Computed values

[r²SCAN molecular dynamics] hydroxylated monoclinic HfO2(-111), with 2.3 terminal OH and 2.3 bridging OH per nm², then modified (OH replaced by Cl: 3.1 per nm²), recoil ejection of Hf from the surface, kick along the outward normal to the Hf atom, which has 5 Hf-O and 2 Hf-Cl bonds to the surface and lies 1.83 Å below the highest atom, 1.31 nm² cell at 0 K (remark: not checked against measurements; may be off, as the trajectory didn't conserve energy well; it passes close to another atom; from the kinematics of one elastic head-on hit from behind, so not a sputtering threshold): minimum He ion energy needed to transfer the threshold recoil energy = 230 eV, minimum Ne ion energy needed to transfer the threshold recoil energy = 54.1 eV, minimum Ar ion energy needed to transfer the threshold recoil energy = 33.0 eV, minimum Kr ion energy needed to transfer the threshold recoil energy = 22.7 eV, minimum Xe ion energy needed to transfer the threshold recoil energy = 20.2 eV, electron energy E_e required to produce the threshold recoil in a head-on elastic collision = 869 keV